Simulation summary

r2SCAN meta-GGA predicts that Ga3Al5As8 (Cm) has a cell parameter a of 13.90 Å, a unit-cell parameter b of 8.024 Å and a c-axis length of 6.949 Å.
r2SCAN meta-GGA gives Te(I) (site 1 of 2) in BaI6SrTl2 (R3) (16.7% Te) a cell parameter a of 8.470 Å, a c-axis length of 23.04 Å, an avg. dopant–NN distance (4 neighbors) of 3.255 Å and a relative change in mean atomic volume of -5.489 %.
r2SCAN meta-GGA predicts that Br(C) in niobium gallium carbide MAX phase (P6_3/mmc) (1 in 8) has a cell parameter a of 3.151 Å, a c-axis length of 13.94 Å, an avg. dopant–NN distance (6 neighbors) of 2.518 Å and a relative change in mean atomic volume of 3.685 %.
r2SCAN meta-GGA predicts that Cd(Ti) in CoSiTi (P-62m) (1 in 9) has a cell parameter a of 6.002 Å, a c-axis length of 3.712 Å, an avg. dopant–NN distance (15 neighbors) of 2.838 Å and a relative change in mean atomic volume of 1.240 %.
Measurements on Cu (Fm-3m) find a density of 8.93 g/cm³ (wire). r2SCAN meta-GGA gives hcp Cu (P63/mmc) a cell parameter a of 2.534 Å, a c-axis length of 4.135 Å, a ρ of 9.180 g/cc, an average nearest-neighbor distance of 2.533 Å and an average nearest-neighbor distance around Cu (CN = 12) of 2.533 Å.
r2SCAN meta-GGA predicts that Br(Cl) in Ba4ClSbTe2 (I4/mmm) (1 in 5) has a cell parameter a of 6.975 Å, a c-axis length of 14.06 Å, an avg. dopant–NN distance (6 neighbors) of 3.575 Å and a relative change in mean atomic volume of 0.384 %.
r2SCAN meta-GGA gives Co(Sn) in NaCl-type tin(II) telluride (1 in 16) (remark: doubtful: the cells may differ in a second way, such as a distortion that only some of them made, so their differences needn't come from the stated change) a cell parameter a of 6.381 Å, an avg. dopant–NN distance (6 neighbors) of 3.142 Å and a relative change in mean atomic volume of 0.454 %.
r2SCAN meta-GGA gives Ge7Sn5 (P2) a cell parameter a of 6.059 Å, a unit-cell parameter b of 6.068 Å and a c-axis length of 9.549 Å.
r2SCAN meta-GGA gives Ti substituting for Cr in WMoCrC3 (P-6) (1 in 6) a cell parameter a of 4.955 Å, a c-axis length of 2.774 Å, an avg. dopant–NN distance (6 neighbors) of 2.177 Å and a relative change in mean atomic volume of 1.260 %.
r2SCAN meta-GGA predicts that In(Sn) in CuPd2Sn (P4/mmm) (1 in 8) has a cell parameter a of 3.981 Å, a c-axis length of 7.762 Å, an avg. dopant–NN distance (12 neighbors) of 2.798 Å and a relative change in mean atomic volume of -0.164 %.
r2SCAN meta-GGA gives Ca2GeSi3Zn4 (P-4m2) a cell parameter a of 4.187 Å and a c-axis length of 10.43 Å.
r2SCAN meta-GGA gives CrRu2Zn (P4/mmm) a cell parameter a of 2.915 Å, a c-axis length of 6.104 Å, a ρ of 10.23 g/cc, an average nearest-neighbor distance of 2.541 Å and a min. internuclear distance of 2.517 Å.
r2SCAN meta-GGA predicts that Br6MgSn (R-3) has a cell parameter a of 6.642 Å, a c-axis length of 18.08 Å, a ρ of 4.487 g/cc, an average nearest-neighbor distance of 2.649 Å and an average nearest-neighbor distance around Sn (CN = 6) of 2.642 Å.
r2SCAN meta-GGA gives Ag(Pd) (site 2 of 4) in Co3Pd2 (P3m1) (25% Ag) a cell parameter a of 2.652 Å, a c-axis length of 21.11 Å, an avg. dopant–NN distance (12 neighbors) of 2.747 Å and a relative change in mean atomic volume of 1.584 %.
r2SCAN meta-GGA gives vanadium on the Ti site (6-fold site) in Ge2NiSi2Ti3 (Pm) (1 in 12) a cell parameter a of 4.910 Å, a unit-cell parameter b of 3.613 Å, a c-axis length of 6.797 Å, an avg. dopant–NN distance (6 neighbors) of 2.498 Å and a relative change in mean atomic volume of -0.983 %.
r2SCAN meta-GGA predicts that BiNbZr (Fmmm) has a cell parameter a of 5.994 Å, a unit-cell parameter b of 6.001 Å, a c-axis length of 15.01 Å, a ρ of 9.675 g/cc, an average nearest-neighbor distance of 3.001 Å and an average nearest-neighbor distance around Bi (CN = 9) of 3.010 Å.
DFT (PBEsol) gives Pd(Pt) in Co2Fe4NiPt (P4/mmm) (1 in 4) a cell parameter a of 5.142 Å, a c-axis length of 3.480 Å, an avg. dopant–NN distance (12 neighbors) of 2.562 Å and a relative change in mean atomic volume of -0.059 %.
r2SCAN meta-GGA gives Ta(Zr) in In9Zr2 (P-3m1) (1 in 6) a cell parameter a of 6.197 Å, a c-axis length of 7.983 Å, an avg. dopant–NN distance (12 neighbors) of 3.141 Å and a relative change in mean atomic volume of 0.422 %.
r2SCAN meta-GGA gives Ge(As) (next to 1 Cs, 3 K and 7 Rb) in As2CsK2Rb3 (P3m1) (1 in 8) a cell parameter a of 5.937 Å, a c-axis length of 11.11 Å, an avg. dopant–NN distance (11 neighbors) of 3.784 Å and a relative change in mean atomic volume of 1.561 %.
r2SCAN meta-GGA predicts that Sc(Ta) (site 1 of 2) in C6Hf3NbTa2 (P3m1) (1 in 6) has a cell parameter a of 3.222 Å, a c-axis length of 15.79 Å, an avg. dopant–NN distance (6 neighbors) of 2.292 Å and a relative change in mean atomic volume of 0.454 %.
r2SCAN+D3(BJ) predicts that Sb(Te) (site 3 of 3) in monoclinic tantalum ditelluride (C2/m) (1 in 18) has a cell parameter a of 14.74 Å, a unit-cell parameter b of 3.644 Å, a c-axis length of 9.425 Å, an avg. dopant–NN distance (3 neighbors) of 2.794 Å and a relative change in mean atomic volume of -0.933 %.
r2SCAN meta-GGA predicts that Ge(Cu) in dicalcium cuprate (Immm) (1 in 5) has a cell parameter a of 3.281 Å, a unit-cell parameter b of 3.739 Å, a c-axis length of 12.24 Å, an avg. dopant–NN distance (4 neighbors) of 1.952 Å and a relative change in mean atomic volume of 0.993 %.
r2SCAN meta-GGA predicts that Cl(S) (site 4 of 4) in CdS6Zn5 (R3) (1 in 12) has a cell parameter a of 6.788 Å, an avg. dopant–NN distance (4 neighbors) of 2.602 Å and a relative change in mean atomic volume of 3.253 %.
r2SCAN meta-GGA predicts that Zn(Si) in cadmium silicon phosphide chalcopyrite (1 in 8) has a cell parameter a of 5.658 Å, a c-axis length of 10.70 Å, an avg. dopant–NN distance (4 neighbors) of 2.348 Å and a relative change in mean atomic volume of 0.770 %.
r2SCAN meta-GGA predicts that K(Cs) in Br2Cs2I4Ta (C2/m) (1 in 8) has a cell parameter a of 10.88 Å, a unit-cell parameter b of 11.69 Å, a c-axis length of 7.986 Å, an avg. dopant–NN distance (12 neighbors) of 4.001 Å and a relative change in mean atomic volume of -0.969 %.
r2SCAN meta-GGA predicts that Sc2MnS4 (C2/m) has a cell parameter a of 13.55 Å, a unit-cell parameter b of 3.677 Å and a c-axis length of 6.417 Å.
DFT (PBEsol) gives In2NiSc3 (P4/mmm) a cell parameter a of 3.187 Å, a c-axis length of 11.54 Å, a ρ of 5.995 g/cc, an average nearest-neighbor distance of 2.899 Å and an average nearest-neighbor distance around Ni (CN = 8) of 2.712 Å.
r2SCAN meta-GGA predicts that Si substituting for Sb (site 2 of 3) in La2Pd3AuSb4 (C222) (1 in 12) has a cell parameter a of 6.639 Å, a unit-cell parameter b of 6.646 Å, a c-axis length of 10.44 Å, an avg. dopant–NN distance (4 neighbors) of 2.441 Å and a relative change in mean atomic volume of -1.775 %.
r2SCAN meta-GGA predicts that Ta(Hf) (6-fold site) in GeHfN4Si (Cm) (1 in 4) has a cell parameter a of 9.925 Å, a unit-cell parameter b of 6.093 Å, a c-axis length of 5.976 Å, an avg. dopant–NN distance (6 neighbors) of 2.091 Å and a relative change in mean atomic volume of -2.130 %.
r2SCAN+rVV10 predicts that Bi(Sb) (site 3 of 4) in Ge2Sb4SeTe7 (Pm) (1 in 8) has a cell parameter a of 7.295 Å, a unit-cell parameter b of 4.222 Å, a c-axis length of 14.19 Å, an avg. dopant–NN distance (6 neighbors) of 3.101 Å and a relative change in mean atomic volume of 0.572 %.
r2SCAN meta-GGA predicts that a 2D form of BGaNP has a cell parameter a of 3.238 Å, a unit-cell parameter b of 5.634 Å and a geometric thickness (center to center of the outermost atoms) of 3.273 Å.
DFT (PBEsol) predicts that a (100) film of BaMgAu2Zn (about 9 Å thick) has a cell parameter a of 4.333 Å, a unit-cell parameter b of 12.31 Å, an average nearest-neighbor distance of 2.787 Å and a geometric thickness (center to center of the outermost atoms) of 6.577 Å.